Simulation summary

At the PET-MAD-S 1.6 (machine-learned potential) level, a freestanding sheet of Sb2SeTe2 (isotropic in-plane strain of +4.8%) shows a ΔE vs. the undeformed cell of 29.55 meV/atom and a mean in-plane 2D stress (positive = tensile) of 2.923 N/m.

At the GGA-PBEsol level, tetragonal bismuth orthovanadate (BiVO4) [P4/nbm] (+0.8% strain applied along the [100] axis) shows a ΔE vs. the undeformed cell of 0.274 meV/atom and a uniaxial stress σ (positive in tension) of 0.876 GPa.

At the PET-OMat-S (machine-learned potential) level, a sheet of PbO (+0.5% uniaxial strain along a shortest lattice vector) shows a ΔE vs. the undeformed cell of 0.047 meV/atom and an in-plane uniaxial stress (+ tensile, − compressive) of 0.076 N/m.

According to PET-MAD-S 1.6 (machine-learned potential), rhombohedral Mg3Pb5S7Se [R3m] (+1.6% biaxial strain parallel to (0001), zero out-of-plane strain) has a ΔE vs. the undeformed cell of 4.724 meV/atom and an average in-plane normal stress (+ tensile, − compressive) of 1.960 GPa.

At the SevenNet-0 (machine-learned potential) level, Ag3CuNi2Sn2 [P-4m2] (+0.8% biaxial strain in the (001) plane) shows a ΔE vs. the undeformed cell of 0.370 meV/atom and an average in-plane normal stress (+ tensile, − compressive) of 0.428 GPa.

At the GGA-PBEsol level, w-indium mononitride (-2.25% (0001) biaxial strain) shows a ΔE vs. the undeformed cell of 13.29 meV/atom and an average in-plane normal stress (+ tensile, − compressive) of -6.033 GPa.

At the GGA-PBEsol level, trigonal Cd2Zn2S3Se [P3m1] (+0.5% strain applied along the [0001] axis) shows a ΔE vs. the undeformed cell of 0.139 meV/atom and a uniaxial stress σ (positive in tension) of 0.456 GPa.

At the MACE-MPA-0 (machine-learned potential) level, rhombohedral PtCoOSe [R3m] (+2.25% axial strain along [1-100] at fixed cross-section) (remark: doubtful: it relaxed to a cell whose proportions differ from the given one's by over 8%) shows a ΔE vs. the undeformed cell of 1.786 meV/atom and a uniaxial stress σ (positive in tension) of 1.743 GPa.